## hexagonal vanadium disilicide
DFT-LDA results
remark: doubtful: it includes the strain energy of another functional's geometry
energy difference ΔE with respect to the P6422 phase: 0.01 meV per atom